Simulation summary

With vdW-DF-cx, we obtain for the (10-10) trigonal Pb₆STe₅ surface (P-3m1, no. 164) (film thickness 11.7 Å) an ionization potential (IP) of 4.7 eV. Calculations on a (001) thin film of Pb₂RuBiO₆ (roughly 8 angstroms thick, using the ordered phase's crystallographic axes) with r²SCAN (remark: not the ground state) yield an EA of 4.0 eV. Calculations on tetragonal La₂Pd₃AgP₄ (P-4m2, no. 115) with r²SCAN yield an electronic density of states near the Fermi level (within about 0.4 eV) of 0.314 states/eV per atom. Calculations on triclinic Ca₄GeTe₃S₂ (P1, no. 1) with TPSS yield a directionally averaged hole effective mass (harmonic mean) of 0.648 m₀ and a mixing enthalpy with respect to I4 Ca₄GeS₅ and I4 Ca₄GeTe₅ of 54.53 meV/atom. With PET-OMAD-S (machine-learned potential), we obtain for tetragonal ordered Mg₀.₅Hg₀.₅Te (I-42d, no. 122) a shear modulus (VRH average) of 8.20 GPa, an aggregate Young's modulus Y (VRH) of 22.92 GPa, an elastic tensor component C11 of 42.57 GPa, an elastic tensor component C12 of 34.69 GPa, an elastic tensor component C13 of 34.01 GPa and an elastic tensor component C33 of 42.99 GPa. Calculations on orthorhombic ZnCd₅SnO₈ (Immm, no. 71) with HSE (remark: doubtful: the cell and its end members may not have kept one structure) yield a mixing enthalpy with respect to Fm-3m Cd₆SnO₈ and Fm-3m Zn₆SnO₈ of 21.92 meV/atom. With GGA-PBEsol, we obtain for a neutral vacant nitrogen site (Va_N) (next to 2 Cr, 1 Hf and 3 Zr) in monoclinic HfZr₂Cr₂N₅ (C2/m, no. 12) (30-atom supercell) a mean outward displacement of first-shell atoms from the defect site of 0.053 Å and a maximum atomic displacement in the host lattice of 0.100 Å. With HSE, we obtain for the (0 1 0) monoclinic Ca₂O₂Cl₃ surface (C2/m, no. 12) (film thickness 10.0 Å) an electronic density of states near the Fermi level (within about 0.2 eV) of 0.402 states/eV per atom. Calculations on a platinum atom occupying a ruthenium lattice site (Pt_Ru) (site 1 of 2) in monoclinic Ru₃Rh₂CoAl₆ (C2/m, no. 12) (sublattice concentration 1/6) with HSE yield an electronic density of states near the Fermi level (within about 0.4 eV) of 0.170 states/eV per atom. With r²SCAN, we obtain for a chlorine atom occupying a sulfur lattice site (Cl_S) (site 2 of 3) in hexagonal La₃CuGeS₇ (P6₃, no. 173) (sublattice concentration 1/14) a substitution energy E_sub of 0.8 eV. With GGA-PBEsol, we obtain for a cadmium atom occupying an indium lattice site (Cd_In) (site 6 of 6) in monoclinic ZnIn₆GeN₈ (Pm, no. 6) (sublattice concentration 1/12) (remark: doubtful: it includes the strain energy of another functional's geometry) a substitution energy E_sub of 2.0 eV. Calculations on the (11-20) surface of SrRh2O6 (P-31m) (7.8 Å film) with r2SCAN+D3(BJ)-ATM yield a work function φ of 5.8 eV. With r²SCAN, we obtain for a (010) film of La2C2O (about 9 Å thick (on the ordered crystal's own axes), with Si for the outermost C) a work function φ of 3.3 eV. Calculations on cubic NbW₂Mo (Fm-3m, no. 225) with r²SCAN yield a computed Eg of 0.0 eV. With GGA-PBEsol, we obtain for orthorhombic In₂Ga₆As₃PSb₄ (Fmm2, no. 42) an average volume per atom of 27 Å^3/atom. Calculations on the (1 1 0) cubic Mn₂As surface (F-43m, no. 216) (film thickness 9.7 Å) with LDA (remark: doubtful) yield a work function φ of 4.7 eV.